## C2H2 on clean Co(0001), non-dissociative adsorption, θ = 1.19 nm⁻²
r2SCAN+rVV10 results
shortest bond from adsorbate C to surface Co: 2.00 Å
largest change in C-C bond length on adsorption: 0.190 Å
largest change in C-H bond length on adsorption: 0.030 Å

## Al/Co-terminated CoAl(110) with adsorbed CH3C(O)CHC(CH2)O
rev-vdW-DF2 results
shortest bond from adsorbate C to surface Co: 2.05 Å
shortest bond from adsorbate C to surface Al: 2.49 Å
shortest bond from adsorbate O to surface Al: 1.84 Å
shortest bond from adsorbate O to surface Co: 2.11 Å
longest C-C bond length within the adsorbate: 1.51 Å
longest C-O bond length within the adsorbate: 1.41 Å